Simulation summary

We ran r²SCAN-D4/SMD//B3LYP-D4 with 12 explicit outer waters on the reaction [Cu(C2H7NO)(H2O)]⁺ + C2H7NO ⇌ [Cu(C2H7NO)2]⁺ + H2O in aqueous solution (ligand, in any protonation state: ethanolamine) (remark: the same calculation in ωB97M-V/SMD missed its lab check; the method's mean absolute error on like measurements is 1.9 log units) and found that its log10 of the association constant at 25 °C is 5.6.

When [Mn(H2O)6]²⁺ + NO3⁻ = [Mn(NO3)(H2O)5]⁺ + H2O (aqueous) (ligand, in any protonation state: nitrate) is calculated with r²SCAN-D4/SMD//B3LYP-D4 with no outer waters (remark: the same calculation in ωB97M-V/SMD missed its lab check; the method's mean absolute error on like measurements is 8.8 log units), the log10 of the association constant at 25 °C is 2.1.

We ran ωB97M-V/SMD//B3LYP-D4 with no outer waters on the aqueous equilibrium [Au(NH3)(H2O)]⁺ + NH3 ⇌ [Au(NH3)2]⁺ + H2O (remark: this method missed its lab check; the method's mean absolute error on like measurements is 8.1 log units) and found that its log10 of the association constant at 25 °C is 12.4 and its ΔG° of reaction at 25 °C is -70.5 kJ mol⁻¹.

We ran ωB97M-V/C-PCM//B3LYP-D4 with no outer waters on the ligand exchange reaction [Ga(H2O)6]³⁺ + C2H2N3⁻ → [Ga(C2H3N3)(OH)(H2O)4]²⁺ + H2O in water (ligand, in any protonation state: 1,2,4-triazole) (remark: the same calculation in ωB97M-V/SMD missed its lab check) and found that its log10 of the association constant at 25 °C is 29.3.

We ran ωB97M-V/SMD//B3LYP-D4 with 12 explicit outer waters plus a DLPNO-CCSD(T) correction found without them on the aqueous equilibrium [Au(H2O)4]³⁺ + C2H8N2 ⇌ [Au(C2H8N2)(H2O)2]³⁺ + 2 H2O (ligand, in any protonation state: ethylenediamine) (remark: the same calculation in ωB97M-V/SMD missed its lab check; the method's mean absolute error on like measurements is 2.3 log units; a structure keeps a stray imaginary mode) and found that its log10 of the association constant at 25 °C is 36.0.

We ran r²SCAN-D4/SMD//B3LYP-D4 with no outer waters on the displacement of one H2O from [Cu(C2H4NO2)(H2O)] by C2H4NO2⁻ to yield [Cu(C2H4NO2)2]⁻ in water (ligand, in any protonation state: glycinate) (remark: the same calculation in ωB97M-V/SMD missed its lab check; the method's mean absolute error on like measurements is 8.8 log units) and found that its log10 of the association constant at 25 °C is 7.8.

When the ligand exchange reaction [Cr(H2O)6]³⁺ + HO2⁻ → [Cr(HO2)(H2O)5]²⁺ + H2O in water (ligand, in any protonation state: peroxide) is calculated with r²SCAN-D4/SMD//B3LYP-D4 with 12 explicit outer waters (remark: the same calculation in ωB97M-V/SMD missed its lab check; the method's mean absolute error on like measurements is 1.9 log units), the log10 of the association constant at 25 °C is 7.7.

When the aqueous equilibrium [Ru(H2O)6]³⁺ + CH4N2S ⇌ [Ru(CH4N2S)(H2O)5]³⁺ + H2O (ligand, in any protonation state: thiourea) is calculated with ωB97M-V/C-PCM//B3LYP-D4 with no outer waters (remark: the same calculation in ωB97M-V/SMD missed its lab check), the log10 of the association constant at 25 °C is 12.1.

When the aqueous equilibrium [Co(H2O)6]²⁺ + C3H4N2 ⇌ [Co(C3H4N2)(H2O)5]²⁺ + H2O (ligand, in any protonation state: imidazole) is calculated with r²SCAN-D4/SMD//B3LYP-D4 with 12 explicit outer waters (remark: the same calculation in ωB97M-V/SMD missed its lab check; the method's mean absolute error on like measurements is 1.9 log units), the log10 of the association constant at 25 °C is 4.3.

When the reaction [Bi(H2O)8]³⁺ + HPO4²⁻ ⇌ [Bi(H2PO4)(OH)(H2O)4]⁺ + 3 H2O in aqueous solution (ligand, in any protonation state: phosphate) is calculated with DLPNO-CCSD(T)/CBS//B3LYP-D4 plus ωB97M-V/SMD solvation with no outer waters (remark: the same calculation in ωB97M-V/SMD missed its lab check; the method's mean absolute error on like measurements is 9.5 log units), the log10 of the association constant at 25 °C is 25.7.

We ran r²SCAN-D4/SMD//B3LYP-D4 with no outer waters on the aqueous equilibrium [La(H2O)9]³⁺ + C6H5O7³⁻ ⇌ [La(C6H5O7)(H2O)6] + 3 H2O (ligand, in any protonation state: citrate) (remark: the same calculation in ωB97M-V/SMD missed its lab check; the method's mean absolute error on like measurements is 8.8 log units) and found that its log10 of the association constant at 25 °C is 16.7.

We ran r²SCAN-D4/SMD//B3LYP-D4 with no outer waters on the aqueous equilibrium [Mn(H2O)6]²⁺ + C5H7O2⁻ ⇌ [Mn(C5H7O2)(H2O)4]⁺ + 2 H2O (ligand, in any protonation state: acetylacetonate) (remark: the same calculation in ωB97M-V/SMD missed its lab check; the method's mean absolute error on like measurements is 8.8 log units) and found that its log10 of the association constant at 25 °C is 13.6.